DFT results

r2SCAN meta-GGA predicts that ScRu5Ga6 (Immm) has an interband ε2 (3 eV) of 14 and an interband ε2 (5 eV) of 9.1.
r2SCAN meta-GGA predicts that Sc3Cu2Zn (P-3m1, no. 164) has an interband ε2 (3 eV) of 9.2 and an interband ε2 (5 eV) of 9.2.
r2SCAN meta-GGA gives WCr3 (P4/mmm, no. 123) an interband ε2 (3 eV) of 30 and an interband ε2 (5 eV) of 14.
r2SCAN meta-GGA predicts that MoNi6Sb (Pmm2) has an interband ε2 (3 eV) of 15 and an interband ε2 (5 eV) of 7.9.
r2SCAN meta-GGA predicts that Ca2CuGa7 (P4mm, no. 99) has an interband ε2 (3 eV) of 20 and an interband ε2 (5 eV) of 6.2.
r2SCAN meta-GGA predicts that La4AuAl (P21/m) has an interband ε2 (3 eV) of 8.9 and an interband ε2 (5 eV) of 5.4.
r2SCAN meta-GGA gives ScAlGe (Cmcm, no. 63) an interband ε2 (3 eV) of 18 and an interband ε2 (5 eV) of 12.
r2SCAN meta-GGA predicts that Y4Ni2InSi4 (C2/m) has an interband ε2 (0.5 eV) of 36, an interband ε2 (0.75 eV) of 25, an interband ε2 (1 eV) of 26, an interband ε2 (1.25 eV) of 25, an interband ε2 (1.5 eV) of 21 and an interband ε2 (2 eV) of 21.